Simulation summary

clean Ru(0001) surface, reaction HfCp(NMe2)3 → C11H22HfN3* + H* (by C-H scission; HfCp(NMe2)3 = (cyclopentadienyl)tris(dimethylamido)hafnium) at a full inhibitor layer of acetic acid (bound by AcOH → C2H3O2* + ½ H2; 7.6 per nm²), supercell area 1.57 nm², p_gas = 10 Pa by transition-state theory on optB88-vdW//r2SCAN+rVV10 (remark: not checked against measurements; from a constrained structure, not a true saddle; the final products' energy is unknown; the inhibitors move aside, over an unknown barrier; with estimated vibrations) -> log10 of the net rate per site in s⁻¹ at 150 °C, ignoring competing reactions -53.2, log10 of the net rate per site in s⁻¹ at 250 °C, ignoring competing reactions -44.3, log10 of the net rate per site in s⁻¹ at 350 °C, ignoring competing reactions -38.3